Simulation summary

* ordered Mg0.5Hg0.5Se in P-4m2, #115: r2SCAN50 computed VBM–CBM gap 3.7 eV
* Ag4CdHgS4Se4Sn2 in P1, #1, at 3 GPa: r2SCAN-L computed direct band gap 0.224 eV
* VTiTaSi3 (vanadium titanium tantalum silicide) in Imm2, #44: rev-vdW-DF2 density of states within about 0.2 eV of the Fermi energy 0.719 states/eV per atom
* F2NpO2 in R-3m, #166, +2% uniaxial strain along [11-20]: MACE-MPA-0+D3(BJ) (machine-learned potential) wavenumber of the lowest-lying optical phonon at the Brillouin zone centre (negative if imaginary) 129.0 cm-1
* ordered AlP0.5As0.5 in P-4m2, #115, on the lattice of Ga2PAs: PBE0@PBE computed direct band gap 2.763 eV
* VGaO2 (vanadium gallium oxide) in R-3m, #166: MACE-MPA-0 (machine-learned potential) (remark: doubtful: it relaxed to a cell whose proportions differ from the given one's by over 8%) wavenumber of the lowest-lying optical phonon at the Brillouin zone centre (negative if imaginary) 41.86 cm-1
* Sr-Zn-Sn compound SrZn2Sn2 in P21/m, #11: LDA (VWN) density of states within about 0.2 eV of the Fermi energy 0.197 states/eV per atom
* Zn5SeTe4 in I-4m2: MACE-MPA-0 (machine-learned potential) elastic stiffness c44 29.47 GPa, Poisson's ratio νH in the Hill approximation 0.306, longitudinal acoustic velocity (polycrystalline average) 3.766 km s⁻¹, transverse elastic wave velocity in the polycrystal 1.991 km s⁻¹, θD^el 216.6 K
* CdMnSe2 (cadmium manganese selenide) in Cm, #8: MACE-MPA-0+D3(BJ) (machine-learned potential) atomic volume 27 A^3/atom
* Ba2ZnAl in Imm2, -1.5% biaxial strain in the (100) plane: N12 mean in-plane normal stress in the tension-positive convention -1.091 GPa
* C10H10Cl2CdN6O2 in P-1, #2: evGW@r2SCAN computed direct band gap 6.346 eV
* PuCoC2 (plutonium cobalt carbide) in Amm2, #38, +0.75% biaxial strain in the (001) plane: PBEsol net magnetic moment μ 1.2 μ_B/atom
* Ca-Rh-Sn compound CaRh3Sn2 in P6/mmm, #191, on the lattice of CaRh3Ge2: PBEsol+DMFT largest local d moment surviving at long times in the paramagnet 0.000 Bohr magnetons, largest instantaneous d-shell magnetic moment 1.064 Bohr magnetons, m*/m_band 1.067
* Cd2S2Te3Zn3 in R3m, #160, -1% biaxial strain in the (0001) plane: HSE06 lattice strain perpendicular to the (0001) planes 0.687 %
* Zr-Rh compound Zr8Rh in I4/mmm, #139: PBEsol atomic volume 21 A^3/atom
* V-Fe compound VFe8 in I4/mmm, #139, +0.75% biaxial strain in the (001) plane: r²SCAN (remark: doubtful) net magnetic moment μ 1.9 μ_B/atom
* Te in P212121, #19: PBEsol+D3 (remark: doubtful: it includes the strain energy of another functional's geometry) structural energy difference relative to the P41 form -35.15 meV/atom
* Au2Se2SnTe in Cmc21, #36, at 0.5 GPa: PBEsol atomic volume 28 A^3/atom
* Ni-Cu compound NiCu5 in P2/m, #10: PBEsol atomic volume 11 A^3/atom
* Rb2MgH4 (rubidium magnesium hydride) in I4/mmm, #139, on the lattice of Cs2MgH4: HSE06 computed VBM–CBM gap 4.0 eV
* S2SnTe2Zr in P-3m1, #164: HSEsol computed VBM–CBM gap 0.0 eV
* Ir-Cu-Al compound IrCu5Al in R3m, #160: r²SCAN heat of formation 0.0 eV per atom
* HfVMo2N4 (hafnium vanadium molybdenum nitride) in P3m1, #156, +1% biaxial strain in the (0001) plane: r²SCAN lattice parameter a 2.914 Å, c 11.15 Å, theoretical density 9.666 g/cc, average nearest-neighbour interatomic distance 2.161 Å, minimum first-shell coordination distance d_min of N 2.087 Å, maximum first-shell bond length around nitrogen 2.254 Å
* Hf2PdSi2 (hafnium palladium silicide) in C2/m, #12: PET-OMat-S (machine-learned potential) (remark: without LO-TO splitting) highest-frequency Γ mode without LO–TO splitting 439 cm-1